Computed values

SevenNet-l3i5 (machine-learned potential) gives Zr₃Ge₃N₈ [R3, no. 146] (remark: doubtful: it relaxed to a cell whose proportions differ from the given one's by over 8%) a lowest optical phonon frequency at Γ (imaginary shown as negative) of 99.94 cm^-1.

PBEsol predicts that In2Al3P2As3 [R3m] (at 8 GPa) has an average volume per atom of 21.7 A^3/atom.

MACE-MPA-0+D3(BJ) (machine-learned potential) predicts that monoclinic nickel diphosphide (+1.6% biaxial strain in (100), no Poisson relaxation) has a lowest optical phonon frequency at Γ (imaginary shown as negative) of 165.7 cm^-1.

PET-OMAD-S (machine-learned potential) predicts that TaSiC2 [P3m1] (P3m1 order with 38% unlike pairs) has a GH of 87.68 GPa, an E_Hill of 229.9 GPa, a second-order elastic constant C11 of 357.5 GPa, a second-order elastic constant C12 of 106.2 GPa, a second-order elastic constant C13 of 134.1 GPa and a second-order elastic constant C33 of 366.0 GPa.

PBE predicts that ordered Sc₀.₈In₀.₂N [R3̄m, no. 166] (biaxially strained by +1.5% in the (101̄0) plane) has a mh* (harmonic average over directions) of 0.405 mₑ, a strain energy per atom of 6.534 meV atom⁻¹ and a mean in-plane stress σ∥ (positive = tensile) of 5.949 GPa.

PBE gives HfCoGa5 [P4/mmm] (+1% biaxial strain in the (001) plane, other dimensions held) an average distance from each atom to its closest neighbor of 2.595 Å, a min. Co–1NN distance of 2.470 Å and a maximum first-shell Co–neighbour separation r_max of 2.470 Å.

PBE+U gives SrPbV₂O₆ [Amm2, no. 38] a max. atomic spin moment ms of 1.010 μ_B.

r2SCAN gives HfZr2TaO8 [C222] (remark: doubtful: it includes the strain energy of another functional's geometry) an enthalpy of formation of -3.50 eV atom⁻¹.